According to HSE06, bismuth zirconium oxide (BiZrO₄) (P1̄) has a formation energy of -2.2 eV/atom.